Computed values

formula & case & method & remark & result \\
\hline
O-bound (ethylcyclopentadienyl)ruthenium fragment from the reaction of (EtCp)2Ru with surface O-H (byproduct EtCpH) on amorphous Al$_{2}$O$_{3}$ having 7.2 OH per nm² & H2 adsorbed, 1.11 nm² surface unit cell, gas-phase pressure of 10 Pa & transition-state theory on rev-vdW-DF2//r2SCAN+rVV10 & not checked against measurements; one patch of a glass that a learned potential made; the adsorbed molecule has a nearly broken bond; the slab has a lower form & log10(equilibrium coverage) of the molecularly adsorbed species at 250 °C, as a fraction of sites and with reactions neglected -10.0 \\
bare Pt(111) & trimethoxy(propyl)silane adsorbed, 1.07 nm² cell, gas at 10 Pa & transition-state theory on rev-vdW-DF2//r2SCAN+rVV10 & this method missed its lab check on desorption; its electronic state is in doubt & log10(equilibrium coverage) of the molecularly adsorbed species at 250 °C, as a fraction of sites and with reactions neglected -5.7 \\
chlorinated m-HfO$_{2}$(-111) (2.3 terminal Cl/nm², 6.9 bridging Cl/nm²) & HfCl4 adsorbed, 1.31 nm² surface unit cell, gas-phase pressure of 10 Pa & transition-state theory on r2SCAN+rVV10 & not checked against measurements; includes the strain of a crowded layer & log10(equilibrium coverage) of the molecularly adsorbed species at 250 °C, as a fraction of sites and with reactions neglected -8.0 \\
a-Si$_{3}$N$_{4}$ slab terminated by NH$_{2}$ (4.3 nm⁻²) and NH (4.3 nm⁻²) & MoCl5 adsorbed on a full inhibitor layer of benzoic acid (bound by PhCOOH + NH2* → C7H5O2* + NH3; 4.3 per nm²), 1.16 nm² surface unit cell, gas-phase pressure of 10 Pa & transition-state theory on optB88-vdW//r2SCAN+rVV10 & not checked against measurements; one patch of a glass that a learned potential made; the slab has a lower form; with estimated vibrations & log10(equilibrium coverage) of the molecularly adsorbed species at 400 °C, as a fraction of sites and with reactions neglected -7.4 \\
methylated amorphous SiO2 (a model of SiOCH), with 2.8 Si-CH3 and 1.4 OH per nm² & dichlorodimethylsilane adsorbed, 1.45 nm² cell, gas at 10 Pa & transition-state theory on ωB97M-V//r2SCAN+rVV10 & not checked against measurements; one patch of a glass that a learned potential made; the slab may have a lower form & log10(equilibrium coverage) of the molecularly adsorbed species at 250 °C, as a fraction of sites and with reactions neglected -7.0 \\
clean Cu(111) & (cyclopentadienyl)tris(dimethylamido)hafnium adsorbed on a full inhibitor layer of acetic acid (bound by AcOH → C2H3O2* + ½ H2; 6.7 per nm²), 1.48 nm² surface unit cell, gas-phase pressure of 10 Pa & transition-state theory on r2SCAN+rVV10 & not checked against measurements; with estimated vibrations & log10(equilibrium coverage) of the molecularly adsorbed species at 250 °C, as a fraction of sites and with reactions neglected -10.7 \\
bare W(110) & tetrakis(dimethylamido)hafnium adsorbed on a full inhibitor layer of 2,2,6,6-tetramethyl-3,5-heptanedione (enol) (bound by Hthd → C11H19O2* + ½ H2; 1.3 per nm²), 1.48 nm² cell, gas at 10 Pa & transition-state theory on rev-vdW-DF2//r2SCAN+rVV10 & not checked against measurements; with estimated vibrations & log10(equilibrium coverage) of the molecularly adsorbed species at 250 °C, as a fraction of sites and with reactions neglected -9.2 \\
clean Ru(0001) & tetrakis(dimethylamido)hafnium adsorbed on a full inhibitor layer of butanal (bound by butanal → C4H7O* + ½ H2; 3.8 per nm²), less one molecule per cell,, 1.57 nm² surface unit cell, gas-phase pressure of 10 Pa & transition-state theory on optB88-vdW//r2SCAN+rVV10 & not checked against measurements; with estimated vibrations & log10(equilibrium coverage) of the molecularly adsorbed species at 250 °C, as a fraction of sites and with reactions neglected -10.2 \\
clean Mo(110) & (diisopropylamino)silane adsorbed on a full inhibitor layer of aniline (bound by aniline → C6H6N* + ½ H2; 2.6 per nm²), less one molecule per cell,, 1.54 nm² surface unit cell, gas-phase pressure of 10 Pa & transition-state theory on optB88-vdW//r2SCAN+rVV10 & not checked against measurements; with estimated vibrations & log10(equilibrium coverage) of the molecularly adsorbed species at 250 °C, as a fraction of sites and with reactions neglected 0.0 \\
W native oxide, modeled as a-WO$_{3}$ with 4.1 OH/nm² & MoO2Cl2 adsorbed on a full inhibitor layer of ethanol (bound by EtOH + OH* → C2H5O* + H2O; 3.4 per nm²), 1.46 nm² surface unit cell, gas-phase pressure of 10 Pa & transition-state theory on optB88-vdW//r2SCAN+rVV10 & not checked against measurements; one patch of a glass that a learned potential made; with estimated vibrations & log10(equilibrium coverage) of the molecularly adsorbed species at 400 °C, as a fraction of sites and with reactions neglected -7.1 \\
amorphous Ta$_{2}$O$_{5}$ film surface with an areal OH density of 4.7/nm² & bis(ethylcyclopentadienyl)ruthenium adsorbed on a full inhibitor layer of aniline (bound by aniline + OH* → C6H6N* + H2O; 3.9 per nm²), 1.27 nm² surface unit cell, gas-phase pressure of 10 Pa & transition-state theory on rev-vdW-DF2//r2SCAN+rVV10 & not checked against measurements; one patch of a glass that a learned potential made; the slab has a lower form; with estimated vibrations & log10(equilibrium coverage) of the molecularly adsorbed species at 250 °C, as a fraction of sites and with reactions neglected -9.0 \\
amorphous MoO$_{3}$, OH coverage 4.1 nm⁻² (native MoOx model) & MoO2Cl2 adsorbed on a full inhibitor layer of 3-hexyne (bound by hexyne + H* → C6H11*; 2.7 per nm²), 1.46 nm² surface unit cell, gas-phase pressure of 10 Pa & transition-state theory on HSE06-D3(BJ)//r2SCAN+rVV10 & not checked against measurements; one patch of a glass that a learned potential made; with estimated vibrations & log10(equilibrium coverage) of the molecularly adsorbed species at 400 °C, as a fraction of sites and with reactions neglected -8.9 \\
clean TiN(100) & HfCl4 adsorbed on a full inhibitor layer of ethanol (bound by EtOH → C2H5O* + ½ H2; 6.7 per nm²), less one molecule per cell,, 1.78 nm² surface unit cell, gas-phase pressure of 10 Pa & transition-state theory on r2SCAN+rVV10 & not checked against measurements; it binds more strongly between the inhibitors; with estimated vibrations & log10(equilibrium coverage) of the molecularly adsorbed species at 250 °C, as a fraction of sites and with reactions neglected -8.3 \\